Computed values

Fe3Pt (space group P63/mmc) by G₀W₀@PBEsol -> electron lifetime at 2 eV (G0W0 on PBEsol) 1.8 fs, PBEsol+G₀W₀ inelastic mean free path (IMFP) of 2 eV electrons 0.6 nm, PBEsol+G₀W₀ inelastic mean free path (IMFP) of 5 eV electrons 0.8 nm, G0W0/PBEsol hot-hole lifetime at 2 eV 2.4 fs, hot-hole inelastic scattering length at 2 eV by G0W0 starting from PBEsol 0.5 nm, λ_maj/λ_min for 2 eV electrons (G0W0/PBEsol) 35.5
L12 TiIr3, start: PBEsol by G₀W₀@PBEsol -> electron lifetime at 2 eV (G0W0 on PBEsol) 14.7 fs, PBEsol+G₀W₀ inelastic mean free path (IMFP) of 2 eV electrons 4.5 nm, G0W0/PBEsol hot-hole lifetime at 2 eV 5.1 fs, hot-hole inelastic scattering length at 2 eV by G0W0 starting from PBEsol 1.9 nm, PBEsol+G₀W₀ inelastic mean free path (IMFP) of 5 eV electrons 1.2 nm
Co2TaAl (space group Fm-3m) by G₀W₀@PBEsol -> electron lifetime at 2 eV (G0W0 on PBEsol) 6.3 fs, PBEsol+G₀W₀ inelastic mean free path (IMFP) of 2 eV electrons 2.1 nm, PBEsol+G₀W₀ inelastic mean free path (IMFP) of 5 eV electrons 1.3 nm, G0W0/PBEsol hot-hole lifetime at 2 eV 6.1 fs, hot-hole inelastic scattering length at 2 eV by G0W0 starting from PBEsol 1.1 nm, λ_maj/λ_min for 2 eV electrons (G0W0/PBEsol) 1.74
L12 TiCo3 by G₀W₀@PBEsol -> electron lifetime at 2 eV (G0W0 on PBEsol) 5.5 fs, PBEsol+G₀W₀ inelastic mean free path (IMFP) of 2 eV electrons 1.0 nm, PBEsol+G₀W₀ inelastic mean free path (IMFP) of 5 eV electrons 0.9 nm, G0W0/PBEsol hot-hole lifetime at 2 eV 2.1 fs, hot-hole inelastic scattering length at 2 eV by G0W0 starting from PBEsol 0.5 nm, λ_maj/λ_min for 2 eV electrons (G0W0/PBEsol) 3.2
L12 Fe3Ga by G₀W₀@PBEsol -> electron lifetime at 2 eV (G0W0 on PBEsol) 3.3 fs, PBEsol+G₀W₀ inelastic mean free path (IMFP) of 2 eV electrons 1.3 nm, PBEsol+G₀W₀ inelastic mean free path (IMFP) of 5 eV electrons 1.0 nm, G0W0/PBEsol hot-hole lifetime at 2 eV 3.3 fs, hot-hole inelastic scattering length at 2 eV by G0W0 starting from PBEsol 0.5 nm, λ_maj/λ_min for 2 eV electrons (G0W0/PBEsol) 24.4
Co2RuAl (space group Fm-3m) by G₀W₀@PBEsol -> electron lifetime at 2 eV (G0W0 on PBEsol) 3.6 fs, PBEsol+G₀W₀ inelastic mean free path (IMFP) of 2 eV electrons 3.6 nm, PBEsol+G₀W₀ inelastic mean free path (IMFP) of 5 eV electrons 1.1 nm, G0W0/PBEsol hot-hole lifetime at 2 eV 3.6 fs, hot-hole inelastic scattering length at 2 eV by G0W0 starting from PBEsol 0.7 nm, λ_maj/λ_min for 2 eV electrons (G0W0/PBEsol) 4.8
B2 ZrRu (space group Pm-3m), start: PBEsol by G₀W₀@PBEsol -> electron lifetime at 2 eV (G0W0 on PBEsol) 7.3 fs, PBEsol+G₀W₀ inelastic mean free path (IMFP) of 2 eV electrons 3.2 nm, G0W0/PBEsol hot-hole lifetime at 2 eV 15.4 fs, hot-hole inelastic scattering length at 2 eV by G0W0 starting from PBEsol 5.9 nm, PBEsol+G₀W₀ inelastic mean free path (IMFP) of 5 eV electrons 0.8 nm
silver bismuth telluride (AgBiTe2) (space group R-3m), start: PBEsol by G₀W₀@PBEsol -> electron lifetime at 2 eV (G0W0 on PBEsol) 15.1 fs, PBEsol+G₀W₀ inelastic mean free path (IMFP) of 2 eV electrons 11.8 nm, G0W0/PBEsol hot-hole lifetime at 2 eV 12.1 fs, hot-hole inelastic scattering length at 2 eV by G0W0 starting from PBEsol 8.2 nm, PBEsol+G₀W₀ inelastic mean free path (IMFP) of 5 eV electrons 2.2 nm
tricobalt boride (Co3B) (space group Pnma) by G₀W₀@PBEsol -> electron lifetime at 2 eV (G0W0 on PBEsol) 2.8 fs, PBEsol+G₀W₀ inelastic mean free path (IMFP) of 2 eV electrons 1.1 nm, PBEsol+G₀W₀ inelastic mean free path (IMFP) of 5 eV electrons 0.6 nm, G0W0/PBEsol hot-hole lifetime at 2 eV 2.1 fs, hot-hole inelastic scattering length at 2 eV by G0W0 starting from PBEsol 0.2 nm, λ_maj/λ_min for 2 eV electrons (G0W0/PBEsol) 4.54
TcFe6Ge (space group Cmmm) by G₀W₀@PBEsol -> electron lifetime at 2 eV (G0W0 on PBEsol) 3.1 fs, PBEsol+G₀W₀ inelastic mean free path (IMFP) of 2 eV electrons 0.6 nm, PBEsol+G₀W₀ inelastic mean free path (IMFP) of 5 eV electrons 0.6 nm, G0W0/PBEsol hot-hole lifetime at 2 eV 3.2 fs, hot-hole inelastic scattering length at 2 eV by G0W0 starting from PBEsol 0.3 nm, λ_maj/λ_min for 2 eV electrons (G0W0/PBEsol) 6.2
SrRhP (space group P213), start: PBEsol by G₀W₀@PBEsol -> electron lifetime at 2 eV (G0W0 on PBEsol) 7.6 fs, PBEsol+G₀W₀ inelastic mean free path (IMFP) of 2 eV electrons 1.9 nm, G0W0/PBEsol hot-hole lifetime at 2 eV 5.7 fs, hot-hole inelastic scattering length at 2 eV by G0W0 starting from PBEsol 0.5 nm, PBEsol+G₀W₀ inelastic mean free path (IMFP) of 5 eV electrons 0.6 nm
Mo2Fe21C6 (space group Fm-3m) by G₀W₀@PBEsol -> electron lifetime at 2 eV (G0W0 on PBEsol) 3.1 fs, PBEsol+G₀W₀ inelastic mean free path (IMFP) of 2 eV electrons 0.5 nm, PBEsol+G₀W₀ inelastic mean free path (IMFP) of 5 eV electrons 0.3 nm, G0W0/PBEsol hot-hole lifetime at 2 eV 3.0 fs, hot-hole inelastic scattering length at 2 eV by G0W0 starting from PBEsol 0.3 nm, λ_maj/λ_min for 2 eV electrons (G0W0/PBEsol) 4.2